periclase (MgO), vacancy-vacancy pair (V(Mg)–V(O)), charge -1, spin 1/2, about C4v symmetry, nucleus: O with 6 Mg at 2.09 to 2.11 Å, 6.33 Å from the atom with the most spin, mean of 4 alike by PBEsol on HSE06 geometries → isotropic hyperfine interaction with the oxygen-17 nucleus -2.22 MHz, uniaxial hyperfine constant b of the oxygen-17 nucleus (A∥ = a + 2b) -0.13 MHz, ¹⁷O C_Q 0.10 MHz, ∫(ρ↑ − ρ↓) dV over the atom's Voronoi cell 0.001 electrons
the gas-phase dissociative ionization e⁻ + SnF4(NH3) → SnF3(NH3)⁺ + F + 2 e⁻ by PBE0-D3(BJ)//ωB97X-D3(BJ) (remark: not checked against measurements) → 0 K thermochemical threshold energy 12.39 eV
gas-phase dissociative ionization e⁻ + InMe(iBu) → InMe + iBu⁺ (rearranged) + 2 e⁻ by ωB97M-V//ωB97X-D3(BJ) (remark: not checked against measurements) → 0 K thermochemical threshold energy 7.33 eV
IrF2 + O channel of gas-phase IrOF2 dissociation by r2SCAN-D4//ωB97X-D3(BJ) (remark: not checked against measurements; includes a large, rough spin-orbit shift) → BDE at 0 K 4.85 eV
gas-phase ion-pair formation e⁻ + AlMe(OMe) → Al(OMe)⁺ + CH3⁻ + e⁻ by r2SCAN-D4//ωB97X-D3(BJ) (remark: not checked against measurements) → 0 K thermochemical threshold energy 10.11 eV
Si-for-Ti substitution in a monoclinic HfO2(010) stack with TiN(001) electrodes on both sides, outermost electrode layer at interface 1, site coordinated by 5 N + 1 O, 9.4×10¹³ cm⁻² by LAK (remark: one site in one model; not checked against measurements) → formation energy with electrons exchanged at the electrode Fermi level and atoms exchanged with silicon and hcp titanium 3.72 eV
non-crystalline In-Ga oxide of metal composition In:Ga = 2:1, O atom (bonded to 2 In and 1 Ga; 3.82 Å from the defect) at an O vacancy holding two H (charge 0; as two H on metals; the missing O was bonded to 3 In and 1 Ga; nearest metals Ga at 1.9 Å, In at 2.2 Å, In at 2.3 Å, In at 2.5 Å and In at 3.4 Å) by LAK on r2SCAN geometries (remark: such values missed their lab check; a learned potential made the glass) → ¹⁷O quadrupole coupling constant (C_Q) 4.85 MHz
H interstitial in amorphous In-Ga-Zn-O (In:Ga:Zn = 1:3:6), charge state -1, H bonded to Zn (1.56 Å), closest O 2.62 Å away from H by r2SCAN (remark: a learned potential made the glass; this method's wavenumbers just missed their lab check) → highest harmonic vibrational frequency of H 1759 1/cm, Bader charge of H -0.41 e
SiHCl on Mo(110) by rev-vdW-DF2 → closest Si(ads)–Mo(surf) contact 2.46 angstrom, closest H(ads)–Mo(surf) contact 1.83 angstrom, Si–H bond distance in the adsorbate 1.71 angstrom, Si–Cl bond distance in the adsorbate 2.07 angstrom
Pt/Si(100)-p(2×2) (single adatom, clean surface with buckled dimers), including reactions with the surface by HSE06+D3(BJ)//r2SCAN+rVV10 (remark: the same calculation in r2SCAN+rVV10 missed its lab check; an atom lies within the surface; it reacts with the surface, and a lower structure may well be missing; the program warned about an electronic state) → binding energy relative to the free atom (positive = bound) 5.19 eV
reaction 5 Al(CH3CH(CH2)CH3)3(g) + TaF5(g) → Ta(s) + 5 Al(CH3CH(CH2)CH3)2F(g) + 5/2 CH3CH(CH3)CH3(g) + 5/2 CH3C(CH2)CH3(g) by r2SCAN+rVV10//rev-vdW-DF2 (remark: this method missed its lab check, putting depositions too far uphill) → ΔE_elec of reaction -1.47 eV, Gibbs free energy of reaction at 200 °C and 1 bar partial pressure of each gas -4.85 eV, Gibbs free energy of reaction at 300 °C and 1 bar partial pressure of each gas -5.54 eV, Gibbs free energy of reaction at 400 °C and 1 bar partial pressure of each gas -6.20 eV
slab model of the tetragonal HfO2 (100) surface (P42/nmc, free-standing, 8 cation layers), Miller indices referred to a 3.6 × 3.6 × 5.2 Å cell, 3 H2O adsorbed per 37 Å² surface cell on each side by one-shot HSE06 on r2SCAN+rVV10 orbitals and geometries (remark: this method missed its lab check; it may have no barrier to the lower form; some molecules are loosely bound and turn easily; sensitive to the arrangement of H; only metastable; the k-mesh can miss a band edge) → E_vac − E_VBM(bulk) averaged over both surfaces 7.26 eV
GaAs(110) with one OH on each surface Ga atom and one H on each surface As atom, C atom (in C3H9Si; bonded to 3 H and Si; one of 3 alike) of the adsorbed product of the step O-H* + SiMe3(NMe2) → O-SiMe3* + HNMe2, surface coverage 0.74 nm⁻² by r2SCAN on r2SCAN+rVV10 geometries (remark: the surface is metastable, as it has a lower form; the product may have lower forms) → atoms-in-molecules (AIM) charge on C in the ground state -0.79 e, Bader atomic charge q(C) in the core-hole final state, hole charge counted -1.41 e, Bader electrons gained by the adsorbate upon core-hole creation (overestimates the charge transfer) 0.09, CLS_max − CLS_min for C 1s over like atoms (initial state) 0.29 eV
hydroxylated bixbyite In2O3(111), with 3.4 bridging OH per nm², reaction O-H* + SiMe3(NMe2) → O-SiMe3* + HNMe2 (first ligand exchange), 1.78 nm² cell by r2SCAN+rVV10 (remark: the saddle may be that of another motion) → ZPE contribution to the surface reaction barrier E_a, referenced to the adsorbed reactant 0.08 eV, zero-point energy correction to the transition-state energy relative to the separated reactants 0.08 eV
Pca2_1 ZrO2:(La,Ti) with 12.5% La and 6.25% Ti on the cation sublattice and 3.12% charge-compensating V_O on the O sublattice, no applied stress, one SQS realization with cell contents Zr26La4Ti2O62 by r2SCAN+rVV10 (remark: the polar phase is strongly distorted) → volume per cation site 34.91 Å3, ⟨δ_polar⟩ of the anions from fluorite sites 0.172 angstrom
one Ca interstitial in carbon-doped oxide (SiCOH) with a methyl-to-Si ratio of 1/3, q = +1, E_F = E_g/2 above the VBM, average of the lowest-energy sites of all cells by HSE06 on r2SCAN geometries (remark: not checked against measurements; the glass is a bond-switching model) → E_sol (ref. free Ca atom) -2.18 eV
electron-induced ion-pair dissociation of gaseous HfCl4(AsH3) into AsH3⁺ and HfCl4⁻ by B2GP-PLYP-D3(BJ)//ωB97X-D3(BJ) (remark: not checked against measurements) → 0 K thermochemical threshold energy 9.01 eV
beta-Ga2O3, lithium substitutional on gallium (Li(Ga)), lowest-energy configuration for each charge state by DD-r2SCAN (remark: not checked against measurements) → relaxation volume at charge -1, Fermi level at the top of the valence band 1.5 Å3, charge-state -1 relaxation volume, Fermi level pinned to the conduction band edge -5.7 Å3
bare Ru(0001) slab, reaction Ru(EtCp)2 → C14H17Ru* + H* (by C-H scission; Ru(EtCp)2 = bis(ethylcyclopentadienyl)ruthenium) at a full inhibitor layer of butylamine (bound by BuNH2 → C4H10N* + ½ H2; 2.5 per nm²), 1.57 nm² supercell, gas pressure 10 Pa by transition-state theory on r2SCAN+rVV10 (remark: not checked against measurements; an unconfirmed saddle; assumes that the H is carried off; with estimated vibrations) → log10 of the net rate per site in s⁻¹ at 150 °C, for this reaction in the absence of competing ones -0.2, log10 of the net rate per site in s⁻¹ at 250 °C, for this reaction in the absence of competing ones -0.5, log10 of the net rate per site in s⁻¹ at 350 °C, for this reaction in the absence of competing ones -0.6
reaction Ti(CH3)Cl3(g) + 7/2 SiH4(g) → TiSi2(s) + 3/2 SiCl2(g) + 13/2 H2(g) + CH4(g) by rev-vdW-DF2 (remark: this method missed its lab check, putting depositions too far uphill) → ΔE_elec of reaction 0.55 eV, Gibbs free energy of reaction at 200 °C and 1 bar partial pressure of each gas -1.94 eV, Gibbs free energy of reaction at 300 °C and 1 bar partial pressure of each gas -2.42 eV, Gibbs free energy of reaction at 400 °C and 1 bar partial pressure of each gas -2.92 eV
wurtzite-structure ZnO with 41.7% of its cation sites occupied by Mg, no applied stress, one SQS realization with cell contents Zn28Mg20O48 by HSE06 (remark: this method missed its lab check) → calculated bandgap energy (counting any defect levels) 3.47 eV
interstitial H in amorphous In-Ga-Zn oxide (In:Ga:Zn = 1:1:4), mean over O sites bonded to 1 Ga + 3 Zn by r2SCAN (remark: a learned potential made the glass; not checked against measurements) → energy offset from the mean O site, q = +1 0.19 eV
C1 W1 (P-6m2), free-standing (11-20) nanofilm (thickness 1.17 nm), 8-monolayer film, J ∥ [0001], 300 K by PBEsol on rescaled r2SCAN geometries (remark: not checked against measurements; functionals differ widely on its moments) → ballistic conductance per unit width for a Fermi level shift of -0.2 eV 5.59 G₀/nm, ballistic conductance per unit width for a Fermi level shift of -0.1 eV 5.82 G₀/nm, ballistic conductance per unit width for a Fermi level shift of +0.1 eV 9.78 G₀/nm, ballistic conductance per unit width for a Fermi level shift of +0.2 eV 9.81 G₀/nm
Σ3 (112)[1-10] symmetric tilt CSL boundary in CsCl-type RhAl with Rh substituted by Mo, area per solute atom of 0.87 nm² by RPBE (remark: not checked against measurements) → Rice-Wang change in work of separation per solute atom, solute left in its as-cleaved position (negative if embrittling) 1.09 eV
AsH3 on an initially clean TiO2(101) surface, anatase polymorph, not dissociated, surface concentration 0.86E14 cm-2 by rev-vdW-DF2//r2SCAN+rVV10 (remark: not checked against measurements) → electronic adsorption energy ΔE_ads, exothermic negative -0.47 eV
W (Im-3m), free-standing (110) nanofilm (thickness 0.67 nm), 3 atomic planes, ordered array of 7 Cl adatoms per nm² on the upper surface by r2SCAN → geometry-optimised interlayer separation (layers 1 and 2 from the top) 2.199 angstrom, geometry-optimised interlayer separation (layers 2 and 3 from the top) 2.179 angstrom
wurtzite BeO (P6_3mc), fluorine-hydrogen pair (F(O)–H(i)), lowest-energy configuration for each charge state by HSE06 (remark: the pair may not be bound; not checked against measurements) → CTL (+2/0) referenced to the valence band edge, cell volume changed hydrostatically by -1.5% 4.364 eV, CTL (+2/0) referenced to the valence band edge, cell volume changed hydrostatically by +1.5% 4.358 eV, defect level E(+2/0) − E_v, (001) biaxial strain of -2% 4.354 eV, defect level E(+2/0) − E_v, (001) biaxial strain of +2% 4.244 eV, (+2/0) charge transition level above the VBM at -1% strain under uniaxial stress along [100], most favorable defect orientation 4.349 eV, (+2/0) charge transition level above the VBM at +1% strain under uniaxial stress along [100], most favorable defect orientation 4.332 eV
amorphous InGaZnO4, O atom (neighbours Ga at 1.90 Å (which has 4 O), Zn at 2.05 Å (4 O), In at 2.16 Å (5 O), In at 2.30 Å (6 O)), defect-free, quenched sample 3 by LAK ΔSCF on r2SCAN geometries (remark: not checked against measurements; a learned potential made the glass) → XPS chemical shift ΔE_b of the O 1s level relative to its mean in the defect-free film 0.29 eV
a-InGaZnO (In:Ga:Zn = 1:4:1), O atom (bonded to 1 In and 2 Ga at 1.83 to 2.27 Å), no defects, quench #1 by r2SCAN with semicore states (remark: such values missed their lab check; a learned potential made the glass) → ¹⁷O quadrupole coupling constant (C_Q) 5.13 MHz
perovskite-type SrTiO3, (001) film at +0.5% biaxial strain, space group Ima2 by PBEsol (remark: not checked against measurements; its symmetry isn't settled) → ω_min of the optical phonons at Γ (20-atom cell, nonanalytic term excluded) 23 1/cm, highest optical phonon frequency at q = 0 (20-atom cell, no non-analytical correction) 818 1/cm
4H-SiC (P63mc), Ti on Si's site next to a vacancy of C, 4H polytype, charge +1, spin 1/2, on the hexagonal site of C and the quasi-cubic site of Si, about Cs symmetry, nucleus: Si with 4 C at 1.89 to 1.91 Å, 3.37 Å from the atom with the most spin by DD-PBE0 on HSE06 geometries → ∫(ρ↑ − ρ↓) dV over the atom's Voronoi cell 0.004 electrons
(0001) surface of β-Si3N4 bearing 6.0 NH2 and 6.0 NH per square nanometer, band of the rock of CH3 bonded to Si (the highest in wavenumber of 3 such; 3 modes per cell) at the reacting site after the step N-H* + SiMe3Cl → N-SiMe3* + HCl, 1.5 nm² surface cell by PBEsol (remark: not checked against measurements; the product may have lower forms) → infrared intensity I_⊥ (per cell, field perpendicular to the surface plane) 23 km/mol